Compound; Space group; System; Theory; Remark; Electron effective mass [m_e]
Cr2SrKRbO8; R3m, No. 160; -; r2SCAN+rVV10; -; 2.90
Au2HgGeS3Se; Cm; -; AM05; doubtful: the gap is so narrow that the bands may be inverted; 0.33
PbBa4Br10; I4/m, No. 87; -; AM05; -; 1.38
PdPt5S12; C2/m, No. 12; +1.6% strain along the [100] axis, no transverse cell relaxation; r2SCAN+D3(BJ); -; 0.34
ordered Rb1.5KLi0.5P; R-3m, No. 166; -; WC; -; 0.16
ordered Cd0.75Hg0.25Te; Fmm2, No. 42; uniaxial strain ε = +1.5% along [110]; DFT-r2SCAN; -; 0.06
YBa4AsO8; Cmmm, No. 65; -; DFT-r2SCAN; -; 0.55
caesium hexachloroniobate(V); F-43m, No. 216; -; DFT (LDA); -; 1.19
GaSCl; Amm2, No. 38; +0.75% (001) biaxial strain; HSE06+D3; -; 0.33
ZrGeSiN4; Imma, No. 74; -; DFT-r2SCAN; -; 0.41
ordered GeSe0.5Te0.5; -; free-standing 2D crystal, +3% uniaxial strain along the shortest lattice vector, other dimensions fixed; DFT-HSE06; -; 0.11
C8O4Te2; Pnnm; -; r2SCAN+D3(BJ); -; 1.51
Bi2Pb2S3Po2; P-3m1, No. 164; -; r2SCAN+rVV10; -; 0.09
ordered Hg0.5Cd0.5Te; R3m, No. 160; -; DFT-r2SCAN; doubtful: the gap is so narrow that the bands may be inverted; 0.02
KAuC2N2; R-3m; -; TASK; -; 0.99
LuAlO3; R-3c, No. 167; -; SCAN; -; 0.35